Calculated properties

Compound	Symmetry	Functional	K0 [GPa]
VRu₂Ir₅	Cmmm, #65	PBE	323
CuGa₅S₄	I4̄, #82	r²SCAN	66
RbBe₂CN₃	Cmcm, #63	r2SCAN+rVV10	78
Ti₆SnSb	Pm3̄, #200	PBE	117